Computed values

barium zirconium borate (R-3, #148); r2SCAN meta-GGA; shear elastic modulus: 41 GPa; elastic modulus: 108 GPa